First-principles data

PBE predicts that Al₄InP₂As₃ (R3m, No. 160) has an electron band mass of 0.34 m₀.
PBEsol+D3 predicts that the Se_As defect in AlAs (1 in every 16 substituted) (remark: doubtful) has a total spin moment per cell of 0.000 Bohr magnetons and a maximum spin magnetic moment on a single atom of 0.000 Bohr magnetons.
PBEsol predicts that AlGa₂PAs₂ (Pm, No. 6) has a unit-cell parameter a of 6.847 angstrom, a b of 3.961 angstrom and a lattice constant c of 9.692 angstrom.
PW91 predicts that a neutral Li interstitial in LiSiNO (Pca21) (32-atom cell, from the pure elements) (remark: doubtful: it includes the strain energy of another functional's geometry) has an E_f of 2.67 eV.
PET-MAD-S 1.6 (machine-learned potential) predicts that the (100) surface of ThRh2Si2 (I4/mmm) (8.1 Å film) has a surface energy σ of 1.89 J/m^2.
r2SCAN predicts that a nanosheet of GeSb₂Te₄ (R3m, No. 160) (1L) has a calculated bandgap energy of 0.50 eV.
PBEsol predicts that the Pb_In defect in ordered In₀.₅Al₀.₅O (P6₃/mmc, No. 194) (1 in every 8 substituted) has a unit-cell parameter a of 2.917 angstrom, a lattice constant c of 12.94 angstrom, an average distance from the impurity site to the 2 nearest atoms of 2.354 angstrom and a relative change in volume per atom of 1.768 %.
PET-MAD-S 1.6 (machine-learned potential) predicts that AuLiPt₂Ba₄As₄ (Imm2, No. 44) has an arithmetic mean of the Voigt and Reuss shear moduli of 30.07 GPa, a Young's modulus (Voigt–Reuss–Hill average) of 76.50 GPa, a highest Γ-point phonon frequency of the simulation cell of 414.5 cm^-1, a Ba₂PtAuAs₂–Ba₂PtLiAs₂ mixing energy (P-6m2 endmembers as reference) of -3.500 meV atom⁻¹, a ν_VRH of 0.272 and a polycrystalline longitudinal sound velocity of 3.566 km s⁻¹.